Calculated properties

compound & case & functional & remark & E$_{vac}$ − E$_{F}$ [eV] \\
\hline
ZrSeTe & two-dimensional (2D) nanosheet, two monolayers stacked with a 180° twist, selenium above tellurium & PBEsol & doubtful & 5.00 \\
VTe2 & sheet, two layers, turned 180°, Te over Te & PBE+D3(BJ) & - & 4.53 \\